Calculated properties

[r²SCAN] ordered SnAs0.8P0.2 (I4/mmm): spectral reflectance R(λ) at 450 nm = 74 %, spectral reflectance R(λ) at 550 nm = 76 %, spectral reflectance R(λ) at 633 nm = 71 %, spectral reflectance R(λ) at 650 nm = 70 %
[r²SCAN] Mn11Si5 (Pm-3m): spectral reflectance R(λ) at 450 nm = 50 %, spectral reflectance R(λ) at 550 nm = 43 %, spectral reflectance R(λ) at 633 nm = 43 %, spectral reflectance R(λ) at 650 nm = 43 %
[r²SCAN] Hg2Tl6Sb (P-62m): spectral reflectance R(λ) at 450 nm = 66 %, spectral reflectance R(λ) at 550 nm = 70 %, spectral reflectance R(λ) at 633 nm = 64 %, spectral reflectance R(λ) at 650 nm = 62 %
[r²SCAN] Ni3Ge2 (Pnma): spectral reflectance R(λ) at 450 nm = 42 %, spectral reflectance R(λ) at 550 nm = 51 %, spectral reflectance R(λ) at 633 nm = 58 %, spectral reflectance R(λ) at 650 nm = 59 %
[r²SCAN] ordered ScMg0.5Zn0.5Ga (P-6m2): spectral reflectance R(λ) at 450 nm = 39 %, spectral reflectance R(λ) at 550 nm = 48 %, spectral reflectance R(λ) at 633 nm = 52 %, spectral reflectance R(λ) at 650 nm = 53 %
[r²SCAN] Zn5In (Cmmm): spectral reflectance R(λ) at 450 nm = 81 %, spectral reflectance R(λ) at 550 nm = 78 %, spectral reflectance R(λ) at 633 nm = 91 %, spectral reflectance R(λ) at 650 nm = 93 %
[r²SCAN] BaCuGa3 (Cmcm): spectral reflectance R(λ) at 450 nm = 50 %, spectral reflectance R(λ) at 550 nm = 52 %, spectral reflectance R(λ) at 633 nm = 57 %, spectral reflectance R(λ) at 650 nm = 58 %
[r²SCAN] Hf5TaSi4 (P4/m): spectral reflectance R(λ) at 450 nm = 44 %, spectral reflectance R(λ) at 550 nm = 48 %, spectral reflectance R(λ) at 633 nm = 50 %, spectral reflectance R(λ) at 650 nm = 51 %
[r²SCAN] SrAu2In (R-3m): spectral reflectance R(λ) at 450 nm = 33 %, spectral reflectance R(λ) at 550 nm = 64 %, spectral reflectance R(λ) at 633 nm = 69 %, spectral reflectance R(λ) at 650 nm = 70 %
[r²SCAN] WGaAl4 (P6322): spectral reflectance R(λ) at 450 nm = 57 %, spectral reflectance R(λ) at 550 nm = 59 %, spectral reflectance R(λ) at 633 nm = 54 %, spectral reflectance R(λ) at 650 nm = 54 %
[r²SCAN] La4AgGeO (Cmcm): spectral reflectance R(λ) at 450 nm = 44 %, spectral reflectance R(λ) at 550 nm = 44 %, spectral reflectance R(λ) at 633 nm = 51 %, spectral reflectance R(λ) at 650 nm = 53 %
[r²SCAN] Hf2ZrIrAg2Al3 (Amm2): spectral reflectance R(λ) at 450 nm = 48 %, spectral reflectance R(λ) at 550 nm = 44 %, spectral reflectance R(λ) at 633 nm = 50 %, spectral reflectance R(λ) at 650 nm = 52 %
[r²SCAN] Sr3Ag7Al2 (R-3m): spectral reflectance R(λ) at 450 nm = 68 %, spectral reflectance R(λ) at 550 nm = 73 %, spectral reflectance R(λ) at 633 nm = 77 %, spectral reflectance R(λ) at 650 nm = 77 %
[r²SCAN] AcPd3Au2 (P6/mmm): spectral reflectance R(λ) at 450 nm = 53 %, spectral reflectance R(λ) at 550 nm = 56 %, spectral reflectance R(λ) at 633 nm = 57 %, spectral reflectance R(λ) at 650 nm = 57 %
[r²SCAN] BaAu10Al2 (Fmmm): spectral reflectance R(λ) at 450 nm = 65 %, spectral reflectance R(λ) at 550 nm = 70 %, spectral reflectance R(λ) at 633 nm = 72 %, spectral reflectance R(λ) at 650 nm = 71 %
[r²SCAN] LaTi2Ir2 (I4/mmm): spectral reflectance R(λ) at 450 nm = 38 %, spectral reflectance R(λ) at 550 nm = 49 %, spectral reflectance R(λ) at 633 nm = 53 %, spectral reflectance R(λ) at 650 nm = 54 %
[r²SCAN] Y6P2TeSe3 (C2/m): spectral reflectance R(λ) at 450 nm = 19 %, spectral reflectance R(λ) at 550 nm = 12 %, spectral reflectance R(λ) at 633 nm = 34 %, spectral reflectance R(λ) at 650 nm = 39 %
[r²SCAN] PdIrTe3 (Cmc21): spectral reflectance R(λ) at 450 nm = 45 %, spectral reflectance R(λ) at 550 nm = 44 %, spectral reflectance R(λ) at 633 nm = 46 %, spectral reflectance R(λ) at 650 nm = 47 %
[r²SCAN+rVV10] YMg2Sb2 (P-3m1): spectral reflectance R(λ) at 450 nm = 34 %, spectral reflectance R(λ) at 550 nm = 38 %, spectral reflectance R(λ) at 633 nm = 31 %, spectral reflectance R(λ) at 650 nm = 29 %
[r²SCAN] TaNbIrPd (Pmmm): spectral reflectance R(λ) at 450 nm = 58 %, spectral reflectance R(λ) at 550 nm = 63 %, spectral reflectance R(λ) at 633 nm = 62 %, spectral reflectance R(λ) at 650 nm = 60 %
[r²SCAN] quaternary Heusler MnFeCoGa (F-43m): spectral reflectance R(λ) at 450 nm = 48 %, spectral reflectance R(λ) at 550 nm = 58 %, spectral reflectance R(λ) at 633 nm = 54 %, spectral reflectance R(λ) at 650 nm = 54 %
[r²SCAN] SrRh2Al2 (P4/nmm): spectral reflectance R(λ) at 450 nm = 57 %, spectral reflectance R(λ) at 550 nm = 59 %, spectral reflectance R(λ) at 633 nm = 61 %, spectral reflectance R(λ) at 650 nm = 62 %
[r²SCAN] ThPt3Si (I4mm): spectral reflectance R(λ) at 450 nm = 46 %, spectral reflectance R(λ) at 550 nm = 45 %, spectral reflectance R(λ) at 633 nm = 41 %, spectral reflectance R(λ) at 650 nm = 46 %
[r²SCAN] AgHg6F12 (R-3): spectral reflectance R(λ) at 450 nm = 5 %, spectral reflectance R(λ) at 550 nm = 3 %, spectral reflectance R(λ) at 633 nm = 2 %, spectral reflectance R(λ) at 650 nm = 2 %
[r²SCAN] Cu5Au6Si (Immm): spectral reflectance R(λ) at 450 nm = 51 %, spectral reflectance R(λ) at 550 nm = 63 %, spectral reflectance R(λ) at 633 nm = 77 %, spectral reflectance R(λ) at 650 nm = 79 %
[r²SCAN] CaZn5Ga2 (Immm): spectral reflectance R(λ) at 450 nm = 64 %, spectral reflectance R(λ) at 550 nm = 55 %, spectral reflectance R(λ) at 633 nm = 59 %, spectral reflectance R(λ) at 650 nm = 60 %
[r²SCAN] Ti4ZnSiN2 (P-6m2): spectral reflectance R(λ) at 450 nm = 49 %, spectral reflectance R(λ) at 550 nm = 51 %, spectral reflectance R(λ) at 633 nm = 52 %, spectral reflectance R(λ) at 650 nm = 53 %
[r²SCAN] CaMgZnGa2 (I-4m2): spectral reflectance R(λ) at 450 nm = 51 %, spectral reflectance R(λ) at 550 nm = 63 %, spectral reflectance R(λ) at 633 nm = 55 %, spectral reflectance R(λ) at 650 nm = 53 %
[r²SCAN] Cu2InSi (P21/m): spectral reflectance R(λ) at 450 nm = 68 %, spectral reflectance R(λ) at 550 nm = 65 %, spectral reflectance R(λ) at 633 nm = 67 %, spectral reflectance R(λ) at 650 nm = 68 %
[r²SCAN] Ca2Pd2Au (Immm): spectral reflectance R(λ) at 450 nm = 43 %, spectral reflectance R(λ) at 550 nm = 48 %, spectral reflectance R(λ) at 633 nm = 52 %, spectral reflectance R(λ) at 650 nm = 53 %
[r²SCAN] Ti2GaN (R3m): spectral reflectance R(λ) at 450 nm = 51 %, spectral reflectance R(λ) at 550 nm = 49 %, spectral reflectance R(λ) at 633 nm = 49 %, spectral reflectance R(λ) at 650 nm = 49 %
[r²SCAN] Y2Pd6Si (Fm-3m): spectral reflectance R(λ) at 450 nm = 52 %, spectral reflectance R(λ) at 550 nm = 50 %, spectral reflectance R(λ) at 633 nm = 48 %, spectral reflectance R(λ) at 650 nm = 47 %